Calculated properties

According to r2SCAN+rVV10//rev-vdW-DF2, the elementary step SiH2N(C(CH3)(NCH3))(CH3)* → SiH2* + Me-amd* on the (111) surface of iridium (Me-amd: N,N'-dimethylacetamidinate) (remark: not checked against measurements) has a reaction energy at infinite separation of the adsorbed species of -0.21 eV.

According to r2SCAN+rVV10//rev-vdW-DF2, the reaction CHCHCO* + O* → CCHCO* + OH* on the Rh(111) surface (remark: not checked against measurements; the slab's lower magnetic state isn't used) has a reaction energy at infinite separation of the adsorbed species of 0.20 eV.

According to rev-vdW-DF2//r2SCAN+rVV10, the etch step (*CH2)2(*O)SiF + H(g) → (*CH2)(*O)SiF• + *CH3 (H• breaking the Si-C back bond, from the C side; CH2 in place of two of the site's O neighbours) on SiO2(101) (α-cristobalite) with a surface hydroxyl density of 4.9 nm⁻² in the form of single silanols (surface area of 1.63 nm² per cell) (remark: not checked against measurements; the product probably lies well above its usual form) has an E(product) − E(separated reactants) of -0.33 eV.

According to rev-vdW-DF2, CH3NC(CH3)NCH(a) → CH3NC(CH3)NC(a) + H(a) on RhAl(110)-Al/Rh (remark: not checked against measurements) has a reaction energy at infinite separation of the adsorbed species of -0.03 eV.

According to optB88-vdW//r2SCAN+rVV10, the reaction [C2H5S]* + Ru(tmm)(CO)3 → [C2H5S]Ru(tmm)(CO)2* + CO (Ru(tmm)(CO)3 = tricarbonyl(trimethylenemethane)ruthenium) at a full inhibitor layer of ethanethiol (bound by EtSH → C2H5S* + ½ H2; 5.0 per nm²), less one molecule per cell, on clean TiN(100) (A = 1.78 nm² per cell) (remark: not checked against measurements) has an adsorbed-product state energy with respect to the isolated reactants of 0.32 eV.

At the RPBE//rev-vdW-DF2 level, H loss from cyclo[C(CH2CH3)CH2CH2CH2CH2CH2]* to the surface, giving cyclo[C(CH2CH3)CH2CH2CH2CH2CH]* + H*, on Ru(10-15) (remark: not checked against measurements) shows a reaction energy at infinite separation of the adsorbed species of -0.70 eV.

According to optB88-vdW//r2SCAN+rVV10, the reaction O-H* + SiMe3(NMe2) → O-SiMe3* + HNMe2 (SiMe3(NMe2) = (dimethylamino)trimethylsilane) on a-HfO2 with a surface OH coverage of 6.7 per nm² (A = 1.19 nm² per cell) (remark: not checked against measurements; one patch of a glass that a learned potential made) has an adsorbed-product state energy with respect to the isolated reactants of -1.21 eV.

According to optB88-vdW//rev-vdW-DF2, scission of surface-bound CH3NCH into surface-bound CH3N and CH on Mo(110) (remark: not checked against measurements) has a reaction energy at infinite separation of the adsorbed species of -1.04 eV.

At the r2SCAN+rVV10//rev-vdW-DF2 level, *CH3O → *CH3 + *O on RuAl(100) (Al-terminated) (remark: not checked against measurements) shows a reaction energy at infinite separation of the adsorbed species of -0.54 eV.

According to rev-vdW-DF2, the reaction CNH* → CN* + H* on Al/Ir-terminated IrAl(110) (remark: not checked against measurements) has a reaction energy at infinite separation of the adsorbed species of 0.04 eV.

According to r2SCAN+rVV10, the etch step (*Si)3SiH + Br2(g) → (*Si)2SiHBr + *SiBr (Br2 breaking the Si-Si back bond) on Si(111) covered by 1 ML H (one per top Si atom) (surface area of 1.15 nm² per cell) (remark: not checked against measurements; a ligand bridges two atoms, which the equation doesn't show; other bonds change too) has an E(product) − E(separated reactants) of 0.22 eV.

According to optB88-vdW//rev-vdW-DF2, *WCl5 → *WCl4 + *Cl over W(110) (remark: this method puts whole depositions too far uphill) has a reaction energy at infinite separation of the adsorbed species of -0.84 eV.

According to r2SCAN+rVV10//rev-vdW-DF2, CH3OH(ads) → CH3(ads) + OH(ads) on ScSi(010) (Sc/Si termination, cell axes c < a < b) (remark: not checked against measurements; the program warned about an electronic state) has a reaction energy at infinite separation of the adsorbed species of -2.03 eV.

At the rev-vdW-DF2//r2SCAN+rVV10 level, the reaction Mo(MeCp)(CO)2(NO) → Mo(MeCp)(CO)(NO)* + CO (Mo(MeCp)(CO)2(NO) = dicarbonyl(methylcyclopentadienyl)(nitrosyl)molybdenum) on β-Si3N4(0001) surface terminated with 6.0 OH nm⁻² and 6.0 NH nm⁻² (A = 1.50 nm² per cell) (remark: not checked against measurements; the slab has a lower form) shows an adsorbed-product state energy with respect to the isolated reactants of 0.83 eV, an energy of the separated products relative to the separated reactants of 0.89 eV and a ΔE_des (gaseous product) of 0.05 eV.

At the HSE06-D3(BJ)//r2SCAN+rVV10 level, the reaction O-H* + SiH3(NiPr2) → O-SiH3* + HNiPr2 (first ligand exchange) on OH-terminated amorphous InGaZnO4 (6.9 OH/nm²) (A = 1.16 nm² per surface cell) (remark: not checked against measurements; one patch of a glass that a learned potential made; the by-product is still bonded) shows a reaction energy excluding product desorption (separated reactants to adsorbed products) of -1.25 eV and a desorption energy of the volatile product of 0.47 eV.

According to r2SCAN+rVV10//rev-vdW-DF2, H atom transfer from adsorbed CH3 to the Si-terminated (112) surface of tetragonal MoSi2, leaving CH2* (remark: not checked against measurements) has a reaction energy at infinite separation of the adsorbed species of 0.42 eV.

According to optB88-vdW//rev-vdW-DF2, the step in which adsorbed MoCl4 and adsorbed SiI3 react to give adsorbed MoCl3 and adsorbed SiClI3 on Si-terminated Mo3Si(110) (remark: this method puts whole depositions too far uphill) has a reaction energy at infinite separation of the adsorbed species of -0.17 eV.

At the rev-vdW-DF2 on r2SCAN+rVV10 geometries level, the reaction Si-O + HBr → Si-Br + H-O of one molecule with one Si-O bond in methylated silica glass (SiCOH) with three Si atoms for every two methyl groups (simulation cell Si27C18O45H54) (one bond chosen for a low TS, 1.63 Å long, coordination 3 O + 1 C at the attacked Si and 2 Si at the leaving O, angle at that O 140°) (remark: the same calculation in r2SCAN+rVV10 missed its lab check on reaction energies; the glass is a bond-switching model) shows a product-state energy with the free molecule plus empty glass as the zero of energy (negative = more stable) of -0.15 eV.

According to r2SCAN+rVV10//rev-vdW-DF2, the reaction N2H4* → NH2NH* + H* on Ni(111) (remark: not checked against measurements) has a reaction energy at infinite separation of the adsorbed species of -0.64 eV.

According to r2SCAN+rVV10, the reaction O-H* + Hf(NMe2)4 → O-Hf(NMe2)3* + HNMe2 (Hf(NMe2)4 = tetrakis(dimethylamido)hafnium) at a full inhibitor layer of bis(dimethylamino)dimethylsilane (bound by SiMe2(NMe2)2 + H* → SiC4H12N* + C2H7N; 1.8 per nm²) on a-Al2O3 with a surface OH coverage of 7.2 per nm² (A = 1.11 nm² per cell) (remark: not checked against measurements; one patch of a glass that a learned potential made; the slab has a lower form) has an adsorbed-product state energy with respect to the isolated reactants of -1.14 eV and an energy of the separated products relative to the separated reactants of -0.74 eV.

At the RPBE//rev-vdW-DF2 level, the reaction AlClI3* → AlClI2* + I* on Al-terminated Al3Ta(110) (remark: this method puts whole depositions too far uphill; a bond is so stretched that an adsorbate may be little more than its pieces) shows a reaction energy at infinite separation of the adsorbed species of -0.94 eV.

At the HSE06-D3(BJ)//r2SCAN+rVV10 level, the etch step (*Ge)(*Si)SiF2 + F(g) → (*Si)SiF3 + *Ge• (F• breaking the Si-Ge back bond, from the Si side; once the site has reacted with 1 F2) on Si0.5Ge0.5(100)-(2×1), with one F on each dimer atom (at a site where one Si atom starts bonded to F at 1.59, F at 1.59, Si at 2.34, Ge at 2.38 Å, 1.22 nm² cell) (remark: not checked against measurements; its electronic state is in doubt; one random arrangement of the alloy) shows an E(product) − E(separated reactants) of -3.84 eV.

According to r2SCAN+rVV10//rev-vdW-DF2, the reaction chd* → cyclo[CH2CHCHCHCHCH]* + H* on Si-terminated C49-TiSi2(021) (axes a < c < b) (chd: 1,3-cyclohexadiene) (remark: not checked against measurements; the surface itself rearranges) has a reaction energy at infinite separation of the adsorbed species of -0.10 eV.

At the rev-vdW-DF2 level, *Mo(HCl)NCl3 → *MoNCl3 + *HCl on β-Mo2N(001) (Mo/N-terminated) (remark: this method puts whole depositions too far uphill) shows a reaction energy at infinite separation of the adsorbed species of -0.42 eV.